Computed values

Formula; Space group; System; Theory; Remark; Result
Mo replacing Si at the Σ5 (310) symmetric tilt boundary about [001] in fluorite-structured CoSi₂; -; 1 solute atom per 0.89 nm²; DFT-PBEsol; "not checked against measurements; the fracture surfaces are metastable"; free-surface minus interface segregation energy per solute atom (Rice-Wang, negative = embrittling), with the solute at its as-cleaved surface site 0.65 eV
rhombohedral indium gallium zinc oxide; #160; titanium at the gallium position, ordered host, 1×10²⁰ defects per cm³ in charge state +1, at 300 K, within the RTA, excluding free-carrier scattering; HSE06 (partly with r²SCAN force constants) + T-matrix and Boltzmann transport; "the same calculation in r2SCAN missed its lab check on dopants that give free carriers; the defect's scattering is probably a little low; the real, disordered material conducts heat much less well"; phonon mean free path at 50% cumulative thermal conductivity 150 nm
a-InGaZnO (In:Ga:Zn = 2:1:2); -; "O atom (bonded to 3 In; 3.52 Å from the defect) at an O vacancy (charge 0; the missing O was bonded to 2 In and 1 Ga; nearest metals In at 1.5 Å, In at 2.0 Å, Ga at 2.1 Å, Ga at 3.2 Å and Zn at 3.4 Å)"; HSE06 on r²SCAN geometries; "such values missed their lab check; a learned potential made the glass"; oxygen-17 quadrupolar coupling C_Q 4.62 MHz
hydroxylated α-cristobalite SiO₂(101) (single silanols, 4.9 OH/nm²); -; "reaction O-Si(NMe2)3* + NH3 → O-Si(NH2)(NMe2)2* + HNMe2 (co-reactant's ligand exchange; following O-H* + Si(NMe2)4 → O-Si(NMe2)3* + HNMe2; the grafted Si is bonded to one O of the surface), in-plane supercell area of 1.63 nm²"; transition-state theory on RPBE//r²SCAN+rVV10; "r2SCAN+rVV10 missed its lab check on barriers; a higher saddle may lie on the way"; "log10 of the pseudo-first-order rate constant (s⁻¹) for reaction of a free site with the gas at 1 Torr and 100 °C -21.6; log10 of the pseudo-first-order rate constant (s⁻¹) for reaction of a free site with the gas at 1 Torr and 200 °C -16.9; log10 of the pseudo-first-order rate constant (s⁻¹) for reaction of a free site with the gas at 1 Torr and 300 °C -13.9; log10 of the pseudo-first-order rate constant (s⁻¹) for reaction of a free site with the gas at 1 Torr and 400 °C -11.7; base-10 log of the elementary-step rate constant, in s⁻¹, from the adsorbed initial state at 100 °C -15.0; base-10 log of the elementary-step rate constant, in s⁻¹, from the adsorbed initial state at 200 °C -9.7"
4H-SiC; P63mc; N on C's site next to P on C's site, in its lowest form at each charge; DFT-HSE06; not checked against measurements; "shift of the defect formation energy on -1.5% hydrostatic volume change, q = +1, Fermi level pinned at the valence band maximum 210 meV; shift of the defect formation energy on +1.5% hydrostatic volume change, q = +1, Fermi level pinned at the valence band maximum -204 meV; strain-induced shift in formation energy under -2% in-plane biaxial strain on (001), q = +1, E_F = E_VBM 566 meV; strain-induced shift in formation energy for the lowest-energy defect orientation, uniaxial stress along [100], -1% strain, q = +1, E_F = E_VBM 143 meV; strain-induced shift in formation energy for the lowest-energy defect orientation, uniaxial stress along [100], +1% strain, q = +1, E_F = E_VBM -76 meV"
MoO₂I₂ on CO-precovered Mo(110) (10.7 CO/nm²); -; in-plane cell area 1.12 nm²; r²SCAN+rVV10//rev-vdW-DF2; "the same calculation in rev-vdW-DF2 missed its lab check on clean surfaces; the layer rearranges into a higher form than its reference, and a lower one may exist; it may split as it lands"; ΔΔE_ads vs. clean surface (positive = weaker binding) 4.59 eV
tetragonal hafnium orthosilicate; #141; complex formed by titanium at the hafnium position and fluorine at the oxygen position, lowest formation energy configuration for each q; DFT-HSE06; "the supercell may bias an open shell's anisotropy; not checked against measurements"; "lowest principal value of the force dipole tensor at defect charge q = -1, Fermi level at the top of the valence band (positive when it dilates the crystal) 5.6 eV; second-largest principal value of the elastic dipole tensor P_ij at q = -1 with the Fermi level at the valence band edge (positive sign for expansion) 8.0 eV; elastic dipole tensor, max. principal value (q = -1, E_F at VBM, > 0 for expansion) 12.7 eV"
thermal ALD of CuAl2 on Al/Cu-terminated θ-CuAl2(101) from Cu(hfac)(cod), then Al(CH3)3, then H2; -; doses: 10 Pa for 2 s then 100 Pa for 10 s then 100 Pa for 10 s, with 5 s purges, cod: 1,5-cyclooctadiene, hfac: hexafluoroacetylacetonate; a mean-field microkinetic model on rev-vdW-DF2 (worse than guessing on published processes); "this model missed its lab check; the precursor already loosens a ligand as it lands; the model has no sink for the precursor's carbon, so any that stays limits growth; saturation is unsure, as dense layers rebuild the surface; no growth of CuAl2, with solid AlF3 favoured; that may be false, as this functional puts deposition too far uphill"; "net GPC (Al, 100 °C) 0.00 atoms/nm²; net GPC (Cu, 100 °C) 0.00 atoms/nm²"
gaseous BH(iPr)2; -; name: diisopropylborane; ωB97X-D3(BJ); -; "Hirshfeld charge of the boron atom 0.16 e; charge from Hirshfeld population analysis on the lone H bound to the central B -0.07 e; Hirshfeld charge on each isopropyl ligand -0.04 e"
wurtzite GaN with Be on 16.7% of the cation sites and Ge on 16.7% of the cation sites; -; stress-free, one quasi-random Ga32Be8Ge8N48 cell; DFT-r2SCAN; not checked against measurements; "ε_⊥(0) relative to c at fixed strain 10.02; static k value along c at fixed strain 11.04"
Aurivillius-phase SBT; #36; interstitial lithium, under the most favourable growth conditions for the dopant, Δμ_Li = -2.27 eV relative to the elemental phase; r²SCAN with HSE06 band edges; "a lower state may be missing; not checked against measurements"; "ΔE_f(q = +1) with the Fermi energy at the VBM -1.65 eV; formation energy (E_F = E_g/2) 0.23 eV"
otherwise H-covered Ge(110); -; reaction F* + H* → HF(g) (recombinative desorption) at two bonded surface atoms (Ge-F and Ge-H), 1.36 nm² cell; transition-state theory on HSE06-D3(BJ)//r²SCAN+rVV10; r2SCAN+rVV10 missed its lab check on barriers; "log10 of k in 1/s for the activated step at a temperature of 300 °C -5.3; log10 of k in 1/s for the activated step at a temperature of 400 °C -2.6; log10 of k in 1/s for the activated step at a temperature of 500 °C -0.5"
amorphous In-Zn oxide (In:Zn = 5:1); -; In atom (bonded to 5 O at 2.00 to 2.21 Å), defect-free, quenched sample 6; HSE06 on r²SCAN geometries; "such values missed their lab check, which had only other elements; a learned potential made the glass"; ¹¹⁵In NMR quadrupolar coupling parameter C_Q 346 MHz
tetragonal strontium titanium oxide; -; complex formed by interstitial hydrogen and magnesium at the titanium position, charge 0, spin 1/2, about C1 symmetry, nucleus: O with 2 Ti at 1.92 to 2.05 Å and 2 Sr at 2.66 to 2.69 Å, 2.55 Å from the atom with the most spin; PBEsol on HSE06 geometries; "this charge is never the stable one; some of the distortion may be the host's own"; "¹⁷O hyperfine coupling (A_xx + A_yy + A_zz)/3 -10.9 MHz; anisotropic ¹⁷O hyperfine coupling constant b (A∥ = a + 2b) -23.1 MHz; ¹⁷O C_Q -2.17 MHz; atomic spin population (Voronoi partitioning) 0.150 electrons"
PF₃ on Rh(100); -; in-plane cell area 1.16 nm²; rev-vdW-DF2; -; "electron work function at a surface coverage of 3.4 nm⁻² 5.74 eV; average net Bader charge on each adsorbate at 3.4 nm^-2 0.07 e; electron work function at a surface coverage of 4.3 nm⁻² 5.78 eV; average net Bader charge on each adsorbate at 4.3 nm^-2 0.06 e; electron work function at a surface coverage of 5.2 nm⁻² 5.79 eV; average net Bader charge on each adsorbate at 5.2 nm^-2 0.06 e"
amorphous In-Ga-Zn oxide (In:Ga:Zn = 2:3:1); -; "O atom (bonded to 1 In, 2 Ga and 1 Zn; 2.84 Å from the defect) at an O vacancy (charge 0; the missing O was bonded to 1 In and 2 Ga; nearest metals Ga at 1.6 Å, In at 1.7 Å, Ga at 2.8 Å, Ga at 3.2 Å and Ga at 3.6 Å)"; DFT-r2SCAN; "not checked against measurements; a learned potential made the glass; includes a lasting rearrangement of the glass; with the core hole its sign may differ"; "initial-state O 1s core-level binding energy shift relative to the O average in the defect-free film 0.55 eV; initial-state ΔBE(O 1s) vs. the same atom without the defect 0.06 eV"
GaAl7N8; Cm; Ir on Al's site, an ordered alloy, on the 4b site with 4 N neighbours at a mean 1.89 Å; DFT-r2SCAN; -; "QTAIM charge of the Ir atom with the defect in the +2 charge state 1.32 e; QTAIM charge of the Ir atom with the defect in the +1 charge state 1.09 e; QTAIM charge of the Ir atom with the defect in the 0 charge state 0.82 e; QTAIM charge of the Ir atom with the defect in the -1 charge state 0.50 e; QTAIM charge of the Ir atom with the defect in the -3 charge state -0.49 e"
Si vacancy near the pseudomorphic Si₀.₇₅Ge₀.₂₅/Si(001) interface; -; depth in Si = 3.4 Å, relative to interface 1; HISS; "one site in one model; one charge is only metastable; the same calculation in HSE06 missed its lab check"; (+2/+1) charge transition level above the VBM of Si₀.₇₅Ge₀.₂₅ -0.09 eV
Si₀.₅Ge₀.₅(001)-(2×1) at the Si in-plane lattice parameter (ε = −2.0%), otherwise clean; -; "reaction GaCH3* → Ga* + CH3* (decomposition of an adsorbed fragment; the group's CH3 moves to a surface Ge atom that is two bonds from its site) bridging the two atoms of one dimer (Si and Si), A = 2.36 nm² per surface cell"; r²SCAN+rVV10; "one random arrangement of the alloy; the surface rearranged as it relaxed"; interatomic distance of the newly created C-Ge bond in the reaction product 1.97 Å
the reactant complex of the gas-phase protolysis Ta(OH)F4 + H2O → Ta(OH)2F3 + HF; -; singlet; PW6B95-D3(BJ)//ωB97X-D3(BJ); not checked against measurements; relative enthalpy ΔH at 298 K (isolated reactants taken as zero) -81.0 kJ mol⁻¹
Ge(001)-(2×1) with all other surface sites capped by H; -; "reaction SiH2Cl2(g) → SiH2Cl* + Cl* (dissociative adsorption; SiH2Cl goes to the Ge atom and Cl to the Ga atom) at the two atoms of one dimer (bare Ge and bare Ga), A = 2.56 nm² per surface cell"; r²SCAN+rVV10; this method missed its lab check on barriers; "energy barrier measured from the adsorbed state 0.55 eV; relative energy of the transition state (zero = separated reactants) 0.04 eV; E_a,rev 1.23 eV; overall activation energy, largest rise from any state to a later one 0.55 eV"
hydroxylated (0001) slab of hexagonal La₂O₃ (OH coverage: 10.0 nm⁻²); -; "surface O atom (bonded to 5 La; 3.2 Å below the adsorbate-free surface's top heavy atom) beside the adsorbed product of the step O-H* + O-Hf(C5H5)(NMe2)2* → (O)2Hf(C5H5)(NMe2)* + HNMe2 (earlier: HfCp(NMe2)3 binds at O-H and loses NMe2 as HNMe2), coverage = 0.83/nm2"; r²SCAN on r²SCAN+rVV10 geometries; "one of several forms of this termination; the surface is metastable, as it has a lower form; the product may have lower forms; a little less sure, as it converged slowly"; net Bader charge of the core-ionized oxygen atom, core-hole charge included -0.85 e
cubic cobalt monosilicide; #198; suspended (100)-oriented film, 1.75 nm in thickness,, 32 atomic layers, Co/Si termination on both surfaces, each cut 0.87 Å above the next Co/Si layer, ordered H adlayer on the top surface at 5.2 atoms/nm², T = 300 K, transport along the lower-conductance in-plane <100> direction; DFT-r2SCAN; "not checked against measurements; magnetic here, unlike the bulk, perhaps spuriously; functionals differ widely on its moments"; "ballistic conductance per unit width 2.93 G₀/nm; ballistic conductance per unit area 0.130 ×10¹⁵ S/m²; ballistic conductance per unit area normalised by its bulk value 1.97; ratio of electrical conductivity to that of the bulk for a common constant relaxation time 2.24; relative contribution of the majority spin channel to the total ballistic conductance 57 %; ballistic conductance normalised by that of the bare film for the same transport direction 0.902"
beta-Ga2O3; C2/m; Li on Ga's site next to interstitial H, charge 0, spin 1/2, on the Ga site with 4 O at a mean 1.84 Å, about C1 symmetry, nucleus: O with 2 Ga at 1.89 to 2.00 Å and 1 Li at 1.90 Å, with the most spin; PBEsol on HSE06 geometries; -; "¹⁷O hyperfine coupling (A_xx + A_yy + A_zz)/3 -29.8 MHz; anisotropic ¹⁷O hyperfine coupling constant b (A∥ = a + 2b) -88.2 MHz; ¹⁷O C_Q -6.94 MHz; atomic spin population (Voronoi partitioning) 0.583 electrons"